| crystal | symmetry | system | theory | remark | result |
|---|---|---|---|---|---|
| Si | - | Bi–Sb complex (Bi_Si–Sb_Si), charge 0, atom: Bi with 3 Si at 2.64 to 2.65 Å and 1 Sb at 3.14 Å, part of the defect | r²SCAN ΔSCF | such values missed their lab check, which had only other elements; one k-point can split like atoms by about 0.3 eV; the frozen core may make Bi's shifts too large | Bi 4f core-level binding energy shift relative to substitutional Bi on the Si site in charge state +1 -0.94 eV; initial-state contribution to the Bi 4f core-level shift relative to substitutional Bi on the Si site in charge state +1 -0.87 eV; core-hole screening contribution to the Bi 4f binding-energy shift with respect to substitutional Bi_Si with charge +1 -0.07 eV |
| alpha-Al2O3 | R-3c, rhombohedral | substitutional Bi impurity at the Al site, charge -2, atom: Bi with 6 O at 2.15 to 2.77 Å, part of the defect | r²SCAN ΔSCF | such values missed their lab check, which had only other elements; the frozen core may make Bi's shifts too large | Bi 4f core-level binding energy shift relative to substitutional Bi on the Al site in charge state +2 -5.43 eV; initial-state contribution to the Bi 4f core-level shift relative to substitutional Bi on the Al site in charge state +2 -5.42 eV; core-hole screening contribution to the Bi 4f binding-energy shift with respect to substitutional Bi_Al with charge +2 -0.01 eV |
| monoclinic ZrO2 | P21/c, monoclinic | substitutional Bi impurity at the Zr site, charge +1, atom: Bi with 7 O at 2.08 to 2.33 Å, part of the defect | r²SCAN ΔSCF | such values missed their lab check, which had only other elements; the frozen core may make Bi's shifts too large | Bi 4f core-level binding energy shift relative to substitutional Bi on the Zr site in charge state -1 1.35 eV; initial-state contribution to the Bi 4f core-level shift relative to substitutional Bi on the Zr site in charge state -1 1.62 eV; core-hole screening contribution to the Bi 4f binding-energy shift with respect to substitutional Bi_Zr with charge -1 -0.27 eV |
| c-In2O3 | - | substitutional Bi impurity at the In site, charge 0, on the In site with 6 O at 2.13 to 2.23 Å, atom: Bi with 6 O at 2.25 to 2.36 Å, part of the defect | HSE06 ΔSCF on r²SCAN geometries | such values missed their lab check, which had only other elements; the frozen core may make Bi's shifts too large | Bi 4f core-level binding energy shift relative to substitutional Bi on the In site in charge state +2 -1.87 eV |